DFT results

Task: estimate the SevenNet-0 (machine-learned potential) result for In6Al2O (Fm-3m).
Answer: V/N 23.1 Å^3/atom

Q: What does PBEsol+SOC give for Ni3Cu2 (R-3m) (pressure: 8 GPa)?
A: The magnetic moment is 0.22 μB per atom.

Q: What does rSCAN give for ScInAl2N4 (P-4m2) (-1.2% (100) biaxial strain)?
A: The V/N is 12.3 Å^3/atom.

Q: What does PBEsol give for Ag2SiS3 (Imm2) (remark: doubtful: it relaxed to a cell whose proportions differ from the given one's by over 8%)?
A: The calculated E_gap is 0.46 eV.

Task: estimate the PBEsol result for Y4FeRuNi2 (I4/mmm).
Answer: aggregate compressional wave velocity V_P 4.795 km/s, S-wave velocity of the polycrystalline material 2.530 km/s and elastic-constant Debye temperature T_D 318.8 K

Q: What does r2SCAN give for FeNi2Ag (R-3m)?
A: The lowest zone-center optical phonon frequency (negative if imaginary) is 66.39 cm⁻¹.

Task: estimate the LDA result for ordered Ca0.25Ba0.75 (Fm-3m).
Answer: calculated E_gap 0.00 eV

Task: estimate the optB86b-vdW result for TaPt (Pmma).
Answer: mean Fermi velocity ⟨v_F⟩ 3.873 10⁵ m/s

Q: What does PBEsol give for Mg2FeH6 (magnesium iron hexahydride) (Fm-3m)?
A: The Poisson's ratio (Voigt–Reuss–Hill average) is 0.194, the aggregate compressional wave velocity V_P is 7.710 km/s, the S-wave velocity of the polycrystalline material is 4.753 km/s and the elastic-constant Debye temperature T_D is 813.5 K.

Q: What does HSE06 give for HfThF8 (I-4m2) (remark: without LO-TO splitting)?
A: The maximum zone-center phonon frequency (no LO-TO splitting) is 567 cm⁻¹.

Q: What does PET-MAD-S 1.6 (machine-learned potential) give for CaLaIrCu (Amm2)?
A: The formation energy is -0.46 eV atom⁻¹.

Task: estimate the PBEsol result for NaCl-type scandium arsenide.
Answer: B_0 93 GPa

Q: What does HSEsol give for Sc2ZnAl (P4/mmm) (+3% biaxial strain parallel to (110), zero out-of-plane strain)?
A: The DOS near E_F (about ±0.2 eV) is 0.436 states/eV per atom, the mean Fermi velocity ⟨v_F⟩ is 4.597 10⁵ m/s, the strain energy is 21.32 meV atom⁻¹ and the ⟨σ_∥⟩ (tension positive) is 5.658 GPa.

Q: What does r2SCAN give for monoclinic barium carbonate?
A: The calculated E_gap is 5.01 eV.

Q: What does optB88-vdW give for LaCuSb (P63/mmc)?
A: The formation energy is -0.79 eV atom⁻¹.

Q: What does PBEsol give for ordered Ba0.5Sr0.5Mg2 (F-43m) (remark: without LO-TO splitting)?
A: The maximum zone-center phonon frequency (no LO-TO splitting) is 232 cm⁻¹.